Calculations on the ligand transfer F* + HCl → Cl* + HF, which hands Cl to the added Al atom (originally bonded to 5 F) on alpha-AlF3 (01-12) slab with one surplus AlF3 formula unit on the surface (1.92 nm^2 surface supercell) with r²SCAN+rVV10 yield a Cl-Al separation at the saddle point (bond formed in the reaction) of 2.40 Å, a H-F separation at the saddle point (bond formed in the reaction) of 1.18 Å, a r(H-Cl) at the TS, bond broken of 1.52 Å, a r(F-Al) at the TS, bond broken of 1.81 Å and a minimum possible magnitude of the TS imaginary frequency of 323 cm^-1.
Calculations on the ligand transfer F* + HCl → Cl* + HF, which hands Cl to a top Al atom (originally bonded to 2 O and 2 F) on a-Al2O3 surface, F surface density 7.2 nm⁻² (1.11 nm^2 surface supercell) with r²SCAN+rVV10 (remark: one patch of a glass that a learned potential made; the surface is metastable, as it has a lower form) yield a Cl-Al separation at the saddle point (bond formed in the reaction) of 2.42 Å, a H-F separation at the saddle point (bond formed in the reaction) of 1.18 Å, a r(H-Cl) at the TS, bond broken of 1.53 Å, a r(F-Al) at the TS, bond broken of 1.80 Å and a minimum possible magnitude of the TS imaginary frequency of 321 cm^-1.